At the PET-OMat-S (machine-learned potential) level, Li5AuCu4 [Cmmm] shows a bulk modulus of 50 GPa.
According to r²SCANh, CsAgO2 [C2/c] has a computed band gap of 2.43 eV.
At the optPBE-vdW level, Ge3Si11 [R3m] (ε_[1-100] = +2.4%, uniaxial) shows a computed band gap of 0.50 eV.
At the DFT-r2SCAN level, ordered Cd0.5Zn0.5Al1.5In0.5O4 [Cm] shows a highest zone-centre vibration of the computed cell of 784.4 cm⁻¹ and an energy of mixing from CdZnIn4O8 and CdZnAl4O8 in the R3m structure of 54.85 meV/atom.
At the DFT-r2SCAN level, RuCuTi2 [Fm-3m] shows a volume of 14.4 Å³/atom.
According to DFT-HSE06, Hf2ZnN [P63/mmc] (remark: doubtful: it includes the strain energy of another functional's geometry) has a formation energy of -0.99 eV/atom.
According to DFT-PBEsol, ZrCdCu [P-6m2] has a formation energy of -0.10 eV/atom.
At the AM05 level, Al2CO [P-4m2] shows a volume of 11.1 Å³/atom.
At the r²SCAN+rVV10 level, SrCaSb [I4/mmm] (under 2 GPa) shows a computed band gap of 0.17 eV.
According to DFT-HSE06, Ca3Mg2Cu2As4 [P-3m1] has a lowest optical phonon at the zone centre (negative if imaginary) of 61.84 cm⁻¹.
At the DFT-r2SCAN level, Ti4CoPd [Cmmm] shows a density of states within about 0.2 eV of the Fermi level of 0.709 states/eV per atom.
According to DFT-HSE06, Rb2SnH6 [Fm-3m] has a computed smallest direct gap of 2.829 eV.